| compound | space group | system | functional | remark | result |
|---|---|---|---|---|---|
| PtIr2Ti3 | P4/mmm, No. 123 | -2.4% equibiaxial strain in (001) | HSE | - | D(E) averaged from about 0.2 eV below to about 0.2 eV above EF 0.596 states/eV per atom; total energy per atom referenced to zero strain 22.92 meV/atom; average in-plane stress (tensile positive) -10.64 GPa |
| Si3C | P3m1, No. 156 | 20 GPa | HISS | doubtful: the cell's symmetry or starting geometry may have kept it from a lower structure | D(E) averaged from about 0.2 eV below to about 0.2 eV above EF 0.252 states/eV per atom; average vF 10.19 10⁵ m/s |
| Cr4N | Cmmm, No. 65 | 5 GPa | mBEEF | - | D(E) averaged from about 0.2 eV below to about 0.2 eV above EF 1.113 states/eV per atom |
| Ni2B | I4/mcm, No. 140 | uniaxial strain ∥ [001]: +1.2% | HISS | - | D(E) averaged from about 0.2 eV below to about 0.2 eV above EF 0.328 states/eV per atom; total energy per atom referenced to zero strain 1.134 meV/atom; uniaxial stress σ (positive in tension) 3.714 GPa |